| compound | space group | case | theory | remark | result |
|---|---|---|---|---|---|
| wurtzite ZnO | P6$_3$mc | +0.75% strain applied along the [11-20] axis | PBEsol | - | strain energy 0.209 meV per atom; uniaxial stress (tension positive) 0.861 GPa |
| Zr$_3$Hf$_2$C$_5$ | R-3m | +1% biaxial strain parallel to (10-10) | PET-OMat-S (machine-learned potential) | - | strain energy 3.875 meV per atom; mean biaxial stress (tension positive) 4.725 GPa |
| TiMg$_2$GeO$_6$ | R3 | +1% biaxial strain parallel to (0001) | PBEsol | - | strain energy 2.337 meV per atom; mean biaxial stress (tension positive) 4.048 GPa |
| L12 Cu$_3$Au | - | +3% axial strain along [001] at fixed cross-section | EAM (force field) | - | strain energy 8.506 meV per atom; uniaxial stress (tension positive) 6.752 GPa |
| GaLiCs$_2$H$_4$F$_2$ | C2/m | +1% strain applied along the [001] axis | PBEsol | - | strain energy 0.272 meV per atom; uniaxial stress (tension positive) 0.559 GPa |
| Ga$_5$PAs$_4$ | R3m | +1.5% biaxial strain parallel to (0001) | PET-OMat-S (machine-learned potential) | - | strain energy 4.614 meV per atom; mean biaxial stress (tension positive) 2.059 GPa |
| BeLiP | P4/nmm | +1% biaxial strain parallel to (001) | r2SCAN | - | strain energy 1.237 meV per atom; mean biaxial stress (tension positive) 1.896 GPa |
| CsTiICl2 | P4/mmm | -0.75% uniaxial strain along [100] | PET-OMat-S (machine-learned potential) | - | strain energy 0.099 meV per atom; uniaxial stress (tension positive) -0.151 GPa |
| Al$_5$PAs$_4$ | I-4 | -4.5% (001) biaxial strain, out-of-plane dimension fixed | PET-OMat-S+D3(BJ) (machine-learned potential) | - | strain energy 52.38 meV per atom; mean biaxial stress (tension positive) -9.204 GPa |
| Os$_2$RbO$_6$ β-pyrochlore | - | +1% biaxial strain parallel to (001) | PET-OMat-S (machine-learned potential) | - | strain energy 2.107 meV per atom; mean biaxial stress (tension positive) 2.201 GPa |
| ZnSiO$_3$ | C2/m | +3% axial strain along [010] at fixed cross-section | PBE | - | strain energy 8.453 meV per atom; uniaxial stress (tension positive) 8.863 GPa |
| BaAg2Pb | R-3m | -3% uniaxial strain along [0001] | PBE | doubtful | strain energy 2.924 meV per atom |
| cubic SnBaO$_3$ | Pm-3m | +1% strain applied along the [001] axis | CHGNet 0.3.0+D3(BJ) (machine-learned potential) | - | strain energy 0.858 meV per atom; uniaxial stress (tension positive) 1.904 GPa |
| NiFe$_3$B$_4$ | Pmn2$_1$ | +2.25% (100) biaxial strain, out-of-plane dimension fixed | PBEsol | doubtful | strain energy 15.76 meV per atom |
| NbTaAsP | Imm2 | -3.6% (010) biaxial strain, out-of-plane dimension fixed | PET-OMAD-S (machine-learned potential) | - | strain energy 55.58 meV per atom; mean biaxial stress (tension positive) -16.55 GPa |
| Zn$_4$CdS$_5$ | R3m | +1.2% biaxial strain parallel to (10-10) | Stillinger-Weber (force field) | - | strain energy 2.293 meV per atom; mean biaxial stress (tension positive) 1.448 GPa |
| Al$_3$Co$_6$TaTi$_2$ | Pmm2 | +1.5% biaxial strain parallel to (001) | EAM (force field) | - | strain energy 2.252 meV per atom; mean biaxial stress (tension positive) 1.669 GPa |
| Zn$_2$KBO$_3$Cl$_2$ | R32 | +1.6% biaxial strain parallel to (0001) | PET-OMat-S (machine-learned potential) | - | strain energy 3.343 meV per atom; mean biaxial stress (tension positive) 1.566 GPa |
| BiMn$_2$SrO$_6$ | I4mm | -3.6% axial strain along [100] at fixed cross-section | MACE-MPA-0 (machine-learned potential) | - | strain energy 12.37 meV per atom; uniaxial stress (tension positive) -9.388 GPa |
| SnGe$_3$Si$_2$N$_8$ | Pm | +2% biaxial strain parallel to (001) | MACE-MPA-0 (machine-learned potential) | - | strain energy 8.307 meV per atom; mean biaxial stress (tension positive) 5.111 GPa |
| GaBP2 | R3m | -3% biaxial strain in the (0001) plane | PET-OMat-S+D3(BJ) (machine-learned potential) | - | strain energy 19.42 meV per atom; mean biaxial stress (tension positive) -7.116 GPa |
| PbGe2Te3 | P-3m1 | -0.5% biaxial strain in the (0001) plane | PBEsol | - | strain energy 0.383 meV per atom; mean biaxial stress (tension positive) -0.420 GPa |
| SnSiO$_4$ | C2 | +3% (010) biaxial strain, out-of-plane dimension fixed | LDA | - | strain energy 1.529 meV per atom; mean biaxial stress (tension positive) 0.793 GPa |
| AlGaAsSb | P3m1 | -0.8% biaxial strain parallel to (0001) | LDA | - | strain energy 1.531 meV per atom; mean biaxial stress (tension positive) -1.241 GPa |